DFT results

RPBE molecular dynamics run on p(2×2)-reconstructed Si(100) (initially bare, buckled dimers) after an uptake of 13.5 F atoms nm⁻², one impact of a neutral 15 eV Ar atom, incident along the normal, aimed at a point 0.1 Å from the highest atom, which is F, on a line that passes 0.10 Å from F 1.0 Å above the top and 1.01 Å from Si 0.2 Å below the top, slab at 0 K (remark: not checked against measurements; one trajectory, not a mean) finished: kinetic energy of the reflected argon atom = 1.12 eV, E_f/Ei of the scattered Ar = 7.5 %
r²SCAN molecular dynamics run on α-quartz SiO2(0001) with 9.7 geminal silanols per nm², after adding 2.8 HCl per nm², one impact of a neutral 25 eV Ar atom, incident along the normal, aimed at a point 0.1 Å from the highest Si atom, on a line that passes 1.83 Å from H 1.2 Å above the top and 1.46 Å from H 0.7 Å above the top, slab at 0 K (remark: not checked against measurements; the total energy wasn't well conserved; one trajectory, not a mean) finished: kinetic energy of the reflected argon atom = 1.18 eV, E_f/Ei of the scattered Ar = 4.7 %
PBEsol molecular dynamics run on fluorinated monoclinic HfO2(-111), with 18.3 F per nm², after adding 3.1 HF per nm², one impact of a neutral 25 eV Ar atom, polar angle 0°, aim 0.1 Å from highest Hf, trajectory clearing F at 1.7 Å above the top by 0.82 Å and Hf at the top by 0.10 Å, T_slab = 0 K (remark: not checked against measurements; one trajectory, not a mean) finished: kinetic energy of the reflected argon atom = 6.00 eV, E_f/Ei of the scattered Ar = 24.0 %
r²SCAN molecular dynamics run on bare amorphous Al2O3, one impact of a neutral 50 eV Ar atom, along the normal, targeting a point 0.1 Å from the highest Al, on a line 0.10 Å from Al 0.5 Å below the top and 1.69 Å from O at the top, slab at 0 K (remark: not checked against measurements; one trajectory, not a mean; a learned potential made the glass) finished: kinetic energy of the reflected argon atom = 1.40 eV, E_f/Ei of the scattered Ar = 2.8 %, θf (scattered Ar, from normal) = 56 degrees, lab-frame scattering angle of reflected Ar w.r.t. its incident direction = 124 degrees
r²SCAN molecular dynamics run on AlN(0001), with NH2 on three in four of the top Al atoms and NH3 on the rest, one impact of a neutral 25 eV Ar atom, incident along the normal, aimed at a point 0.1 Å from the highest Al atom, on a line that passes 0.75 Å from H 0.6 Å above the top and 0.90 Å from H 0.5 Å above the top, slab at 0 K (remark: not checked against measurements; the total energy wasn't well conserved; one trajectory, not a mean) finished: kinetic energy of the reflected argon atom = 3.02 eV, E_f/Ei of the scattered Ar = 12.1 %